DFT results

According to DFT (r2SCAN), Si: silicon with 1 C and 2 Si added, structure ba9000 has an energy referenced to the starting point of -0.44 eV.